First-principles data

GGA-PBEsol gives Sr3Sc2O5Te (P4/mmm) a theoretical widest gap near the Fermi level of 2.285 eV and a theoretical gap between filled and empty levels of 2.285 eV.